FeAl3Si2 (Pbcn), (001) surface, sites: 1 by RPA, on RPBE's structures → RPA adsorption energy of N -1.52 eV